Computed values

Task: estimate the rev-vdW-DF2 result for a two-dimensional (2D) nanosheet of Mn2SeTe (space group P4mm) (1 layer thick).
Answer: mean distance to the nearest neighbour 2.422 Å, height between the outermost atoms 3.341 Å and lattice constant a 3.616 Å

Task: estimate the RPBE result for SrPtAs (space group P63/mmc).
Answer: density of states within about 0.4 eV of the Fermi level 0.528 states/eV per atom

Q: What does DFT-PBE give for Li3Sb (space group Immm)?
A: The computed band gap is 0.59 eV.
In experiments on Li3Sb (α, Na3As type, P63/mmc), the band gap is 1.0 eV (thermal gap, approximate).

Q: What does DFT-PBE give for Ru2GaP(100) surface (space group P2_1) (14.1 Å thick) (remark: doubtful: it includes the strain energy of another functional's geometry)?
A: The surface energy is 1.92 J/m2.

Q: What does HSE03 give for SnGe2Te3(010) surface (space group Cm) (6.4 Å thick)?
A: The ionization potential is 4.79 eV.

Q: What does PET-MAD-S 1.6 (machine-learned potential) give for WSiC2 (space group P3m1)?
A: The elastic constant C44 is 55.11 GPa and the Poisson's ratio (Hill average) is 0.326.

Task: estimate the DFT-PBE result for Mg2SSe(11-20) surface (space group P3m1) (10.4 Å thick).
Answer: electron affinity 3.27 eV

Q: What does DFT-PBE give for a two-dimensional (2D) nanosheet of NbWSe4 (space group C2/m) (2-layer-thick film)?
A: The density of states within about 0.2 eV of the Fermi level is 0.544 states/eV per atom.